Calculated properties

crystal; symmetry; system; functional; remark; result
SrNbO3 (11-20) surface; R-3c; 8.5 Å thick; LDA; -; DOS within ~0.2 eV of EF 0.391 states/eV per atom
TaNb3Ru4; P4/mmm; (110) surface, 8.6 Å film; PBEsol; -; DOS within ~0.2 eV of EF 1.000 states/eV per atom
Ti2Pt; I4/mmm; (100) surface, 9.4 Å film; MS-PBEl; -; DOS within ~0.2 eV of EF 0.778 states/eV per atom
Y2Pt6Si; R-3m; (0001) surface, 5.8 Å film; mBEEF; -; DOS within ~0.2 eV of EF 0.541 states/eV per atom
La3PtTe2; I4/mmm; (100) surface, 8.9 Å film; rev-vdW-DF2; -; DOS within ~0.2 eV of EF 0.934 states/eV per atom
CoNi4 (001) surface; I4/m; 5.2 Å thick; PBEsol; -; "DOS within ~0.2 eV of EF 1.418 states/eV per atom; degree of spin polarisation around EF -72.25 %; largest atomic spin magnetic moment 1.970 μ_B"
V4CrMn3; P4/mmm; (110) surface, 4.0 Å film; PBEsol; -; DOS within ~0.2 eV of EF 1.497 states/eV per atom
CaCoNiSi2; I-4m2; -; PBEsol; -; "DOS within ~0.2 eV of EF 0.728 states/eV per atom; GH 64.22 GPa; isotropic Young's modulus in the Voigt–Reuss–Hill (VRH) scheme 163.2 GPa; single-crystal elastic constant C11 197.1 GPa; single-crystal elastic constant C12 58.85 GPa; single-crystal elastic constant C13 91.72 GPa"
Zr2PbC MAX phase (11-20) surface; -; 6.7 Å thick; HSEsol; -; DOS within ~0.2 eV of EF 0.464 states/eV per atom
V4CrMn (110) surface; P4/mmm; 4.1 Å thick; HSE06; -; DOS within ~0.2 eV of EF 0.968 states/eV per atom
Au3In2Sn (010) surface; P21/m; 5.8 Å thick; rev-vdW-DF2; -; DOS within ~0.2 eV of EF 0.379 states/eV per atom
YRu2Ge2 (100) surface; I4/mmm; 8.4 Å thick; PBEsol; -; DOS within ~0.2 eV of EF 0.899 states/eV per atom
MgSc5Zn4; P4/mmm; -; r2SCAN+D3(BJ)-ATM; -; DOS within ~0.2 eV of EF 0.832 states/eV per atom
Sc4Co2Au; -; (0001) film, about 14 Å thick (on the ordered crystal's own axes), with Ti for the outermost Sc; r2SCAN; doubtful: the run may have ended in a false, metastable or unconverged electronic or spin state; "DOS within ~0.2 eV of EF 0.478 states/eV per atom; degree of spin polarisation around EF 3.20 %; largest atomic spin magnetic moment 1.590 μ_B"
RaRhF6 (11-20) surface; R-3m; 7.6 Å thick; PBEsol; -; "DOS within ~0.2 eV of EF 0.916 states/eV per atom; degree of spin polarisation around EF -97.39 %; largest atomic spin magnetic moment 0.576 μ_B"
In4SbTe3; I4/mmm; -; r2SCAN; -; DOS within ~0.2 eV of EF 0.339 states/eV per atom
Co5Cu2 (100) surface; Immm; 4.9 Å thick; PBEsol; -; "DOS within ~0.2 eV of EF 1.046 states/eV per atom; largest atomic spin magnetic moment 1.925 μ_B"
Mg2Au3Ag3 (100) surface; Immm; 9.6 Å thick; r2SCAN+D4; doubtful; DOS within ~0.2 eV of EF 0.320 states/eV per atom
La3Ni4Si2 (010) surface; C2/m; 6.0 Å thick; r2SCAN+rVV10; -; DOS within ~0.2 eV of EF 0.907 states/eV per atom
La2Rh2Zn (001) surface; C2/c; 7.7 Å thick; r2SCAN; -; DOS within ~0.2 eV of EF 0.516 states/eV per atom
SrPtZn; P63/mmc; -; HSE06; -; DOS within ~0.2 eV of EF 0.311 states/eV per atom
YCoGa (10-10) surface; P-62m; 6.0 Å thick; HSE06; -; DOS within ~0.2 eV of EF 0.333 states/eV per atom
YTi2Rh2 (100) surface; I4/mmm; 6.3 Å thick; r2SCAN; -; DOS within ~0.2 eV of EF 1.093 states/eV per atom
Nb2W2Mo (110) surface; Fmm2; 9.1 Å thick; HSE06; -; DOS within ~0.2 eV of EF 0.601 states/eV per atom
ScZr8; -; (10-10)-cut slab, approximately 7 Å in thickness, {11-20}-oriented in the parent hexagonal frame, tantalum in place of the outermost zirconium; PBEsol; -; DOS within ~0.2 eV of EF 1.889 states/eV per atom
Sc5Co4Pd (110) surface; P4/mmm; 6.5 Å thick; EV93; -; DOS within ~0.2 eV of EF 0.926 states/eV per atom
LaHf2Ir2 (100) surface; I4/mmm; 8.9 Å thick; r2SCAN; -; DOS within ~0.2 eV of EF 1.175 states/eV per atom
La3NiSn; P63/mmc; -; PBEsol; -; DOS within ~0.2 eV of EF 1.085 states/eV per atom
TaNi (001) surface; P4/nmm; 5.8 Å thick; HSE06; -; DOS within ~0.2 eV of EF 0.921 states/eV per atom
CoPdNi2 (100) surface; I-4m2; 3.6 Å thick; rMS-RPBEl; -; "DOS within ~0.2 eV of EF 1.176 states/eV per atom; degree of spin polarisation around EF -70.36 %; largest atomic spin magnetic moment 2.072 μ_B"
LaCoSb2 (100) surface; P4/nmm; 6.5 Å thick; HSE06; doubtful; "DOS within ~0.2 eV of EF 0.228 states/eV per atom; degree of spin polarisation around EF -6.75 %"
RhZn2Ga; P63/mmc; -; HSE12s; -; DOS within ~0.2 eV of EF 0.379 states/eV per atom